Computed values

crystal & space group & theory & a-axis length [Å] & lattice parameter c [Å] & ρ [g/cm³] & mean nearest-neighbour (NN) spacing [Å] \\
\hline
ScAl$_5$N$_6$ & R32, no. 155 & DFT (PBE) & 5.863 & 12.76 & 3.462 & 1.932 \\